Computed values

trigonal GaTeI (P3m1) by DFT-HSE06 -> calculated smallest direct gap 1.73 eV
monoclinic MoCrSrS₄ (Pm) by DFT-HSE06 -> calculated smallest direct gap 1.73 eV
monoclinic TiLi₂Cl₆ (C2/m) by DFT-HSE06 -> calculated smallest direct gap 3.48 eV
half-Heusler BiRhZr by DFT-HSE06 -> calculated smallest direct gap 1.82 eV
monoclinic NaOH·H₂O (Pc) by rev-vdW-DF2 -> calculated smallest direct gap 3.78 eV
CaSO4 (I222) by DFT-HSE06 -> calculated smallest direct gap 7.79 eV
Hg4SiS6 (Cc) by DFT-HSE06 -> calculated smallest direct gap 1.28 eV
monoclinic Sn₂Hg₃K₂F₁₂ (C2/m) by DFT-HSE06 -> calculated smallest direct gap 3.39 eV
rhombohedral Na₂SrC₂O₆ (R3̄) by DFT-r2SCAN -> calculated smallest direct gap 5.32 eV
K2CrO4 (Pnma) by DFT-r2SCAN -> calculated smallest direct gap 3.34 eV
triclinic Al₇ScMg₅Si₅N₁₈ (P1) by DFT-HSE06 -> calculated smallest direct gap 5.23 eV
BaGa2O3S (Imm2) by DFT-HSE06 -> calculated smallest direct gap 4.38 eV